DFT results

compound & system & functional & remark & Ea (relative to the adsorbed state) [eV] & TS energy vs. separated reactants [eV] & reverse activation energy from the adsorbed products [eV] & overall reaction barrier, maximum energy rise from any state to a subsequent state, including product desorption [eV] \\
\hline
α-cristobalite SiO2(101) with single silanols (one OH per surface Si) at 4.9 per nm² & reaction O-H* + Ir(MeCp)(chd) → O-Ir(chd)* + MeCpH (first ligand exchange; chd = 1,3-cyclohexadiene), 1.63 nm² slab cell & RPBE//r2SCAN+rVV10 & r2SCAN+rVV10 missed its lab check on barriers & 1.42 & 1.72 & 0.37 & 1.72 \\